First-principles data

DFT (r2SCAN) run on Pb₃SSeTe (C2/m, No. 12), Cl_S, substituted fraction x = 1/6 finished: unit cell dimension a = 14.68 Å, b = 4.436 Å, unit-cell edge length c = 12.52 Å, ⟨d⟩ from the doped site to its 6 NNs = 3.191 Å, ΔV_atom/V_atom = 0.832 %
DFT-PBEsol run on PdNF (P1̄, No. 2), Cl_F, substituted fraction x = 1/12 finished: unit cell dimension a = 3.001 Å, b = 5.258 Å, unit-cell edge length c = 5.602 Å, mean separation between the doped site and its nearest neighbour (NN) = 2.277 Å, ΔV_atom/V_atom = 2.184 %
hybrid DFT (HSE06) run on wolframite-type InNbO₄, Ag_In, 25% Ag substitution finished: unit cell dimension a = 4.828 Å, b = 5.792 Å, unit-cell edge length c = 5.145 Å, ΔV_atom/V_atom = -0.201 %
DFT (r2SCAN) run on AgCuIn₄ (Cccm, No. 66), Li_Cu, substituted fraction x = 1/6 finished: unit cell dimension a = 5.501 Å, b = 9.614 Å, unit-cell edge length c = 9.577 Å, ⟨d⟩ from the doped site to its 10 NNs = 2.884 Å, ΔV_atom/V_atom = 0.703 %
DFT (r2SCAN) run on GaAl₂P₃ (Pmm2, No. 25), Pb_Al (site 2 of 3), substituted fraction x = 1/8 finished: unit cell dimension a = 3.899 Å, b = 11.78 Å, unit-cell edge length c = 5.514 Å, ⟨d⟩ from the doped site to its 4 NNs = 2.673 Å, ΔV_atom/V_atom = 3.407 %
DFT (r2SCAN) run on Fe3CoNi12 (P4/mmm), Cu substituting for Ni (site 1 of 5), 8.33% Cu finished: unit cell dimension a = 3.537 Å, ⟨d⟩ from the doped site to its 12 NNs = 2.493 Å, ΔV_atom/V_atom = 0.707 %
DFT (r2SCAN) run on ZrNb₂C₃ (Immm, No. 71) finished: unit cell dimension a = 3.219 Å, b = 4.553 Å, unit-cell edge length c = 9.653 Å, theoretical density = 7.349 g/cm3, mean NN distance = 2.260 Å, shortest interatomic distance = 2.254 Å
DFT (r2SCAN) run on HfCo₂Al₅ (I4/mmm, No. 139), Pt_Co, substituted fraction x = 1/8 finished: unit cell dimension a = 3.955 Å, unit-cell edge length c = 14.65 Å, ⟨d⟩ from the doped site to its 12 NNs = 2.635 Å, ΔV_atom/V_atom = 1.420 %
DFT (r2SCAN) run on Ge₅Si (P31m, No. 157), As_Si, 16.7% As substitution finished: unit cell dimension a = 6.909 Å, unit-cell edge length c = 6.534 Å, ⟨d⟩ from the doped site to its 4 NNs = 2.504 Å, ΔV_atom/V_atom = 1.060 %
DFT (r2SCAN) run on Cs₂SnBr₂Cl₄ (I4/mmm, No. 139), I_Br, substituted fraction x = 1/8 finished: unit cell dimension a = 7.670 Å, unit-cell edge length c = 10.44 Å, mean separation between the doped site and its nearest neighbour (NN) = 2.818 Å, ΔV_atom/V_atom = 1.434 %
hybrid DFT (HSE06) run on Bi₂Si₃O₉ (P6₃/m, No. 176), Au_Si, substituted fraction x = 1/6 finished: unit cell dimension a = 6.819 Å, unit-cell edge length c = 9.771 Å, ⟨d⟩ from the doped site to its 4 NNs = 1.971 Å, ΔV_atom/V_atom = 0.143 %
DFT (r2SCAN) run on HfZrTi₂N₄ (R3̄m, No. 166), Nb_Hf, substituted fraction x = 1/4 finished: unit cell dimension a = 3.117 Å, unit-cell edge length c = 30.34 Å, ⟨d⟩ from the doped site to its 6 NNs = 2.243 Å, ΔV_atom/V_atom = -0.595 %
DFT (r2SCAN) run on YPt₂Al (P6₃/mmc, No. 194) finished: unit cell dimension a = 4.312 Å, unit-cell edge length c = 9.261 Å, theoretical density = 11.27 g/cm3, mean NN distance = 2.686 Å, shortest interatomic distance = 2.602 Å
DFT (r2SCAN) run on Sc₄IrCo₂ (R3̄m, No. 166) finished: unit cell dimension a = 4.426 Å, unit-cell edge length c = 21.44 Å
DFT-PBEsol run on FeCo₇Ni₄ (Cm, No. 8), Mn_Ni (next to 3 Co, 2 Fe and 7 Ni), substituted fraction x = 1/12 finished: unit cell dimension a = 12.81 Å, b = 2.456 Å, unit-cell edge length c = 8.025 Å, ⟨d⟩ from the doped site to its 12 NNs = 2.478 Å, ΔV_atom/V_atom = 0.432 %
DFT (r2SCAN) run on Ba2V2O7 (C2/m), Y substituting for Ba, 25% Y finished: unit cell dimension a = 7.885 Å, b = 10.02 Å, unit-cell edge length c = 4.806 Å, ⟨d⟩ from the doped site to its 6 NNs = 2.300 Å, ΔV_atom/V_atom = -7.863 %